compound & symmetry & system & method & remark & result \\
\hline
Y$_{2}$Pt$_{6}$P(10$\bar{1}$1) & R$\bar{3}$m, rhombohedral & 14.0 Å film & N12 & - & calculated bandgap 0.00 eV \\
RbAgC2 & P4/mmm & (110) surface, 15.8 Å film & HSE06 & - & IP 5.66 eV \\
perovskite YGaO$_{3}$ & - & P atom occupying an O lattice site (P$_\text{O}$) (4-fold site), 1 in 24 & PBEsol & - & substitution energy E$_{sub}$ 7.70 eV \\
Ba$_{4}$InO & - & film with its surfaces parallel to the (001) planes, about 9 Å thick (on the ordered crystal's own axes) & mBEEF & - & work function 2.09 eV \\
Y$_{2}$BiTe(11$\bar{2}$0) & R$\bar{3}$m, rhombohedral & 8.7 Å film & r²SCAN+D3(BJ)-ATM+SOC & - & work function 3.35 eV \\
PdAl$_{5}$ & I4/mcm, tetragonal & Zn atom occupying a Pd lattice site (Zn$_\text{Pd}$), 1 in 8 & PET-OMat-S (machine-learned potential) & - & substitution energy E$_{sub}$ 2.64 eV \\
Pb2Sn4Se5Te & P3m1 & Au substituting for Sn (site 2 of 4), 1 in 12 & r²SCAN & - & calculated largest E$_{g}$ near the Fermi energy 0.481 eV; calculated electronic gap between occupied and empty levels 0.000 eV \\
ScGe$_{2}$ & C2/c, monoclinic & neutral Ge vacancy (V$_\text{Ge}$) (site 1 of 3), 48-atom cell, Ge-rich & MACE-MPA-0 (machine-learned potential) & - & energy of formation 1.11 eV \\
HfZr2S3Te3 & P1 & - & r²SCAN-L & - & density of states within about 0.2 eV of the Fermi energy 0.114 states/eV per atom \\
Ni$_{6}$V$_{6}$O$_{19}$Cl$_{2}$ & P1, triclinic & close pair & r²SCAN & doubtful & cell spin magnetic moment 10 μB; maximum atom-resolved spin moment 1.668 μB \\
MnSn$_{2}$O$_{2}$Cl$_{2}$ & - & Te atom occupying a Cl lattice site (Te$_\text{Cl}$) in a sheet, 1 in 10 & HSE12 & not the ground state; doubtful & IP 5.74 eV \\
YPt2Si & Pnma & (100) surface, 7.3 Å film & r²SCAN+SOC & - & density of states within about 0.2 eV of the Fermi energy 0.671 states/eV per atom \\
Ca$_{4}$AuSnN$_{2}$(010) & Amm2, orthorhombic & 8.7 Å film & PBEsol & - & density of states within about 0.2 eV of the Fermi energy 0.498 states/eV per atom \\
TiCu3 & P63/mmc & - & HISS & - & density of states within about 0.2 eV of the Fermi energy 0.604 states/eV per atom \\
VMnCoSi(110) & F$\bar{4}$3m, cubic & 4.0 Å film & PBEsol & doubtful & magnetic moment 0.17 μ_B/atom \\
Ta2W4Mo & Cm & - & PET-OMat-S (machine-learned potential) & - & cell volume per atom 16.6 Å³ per atom \\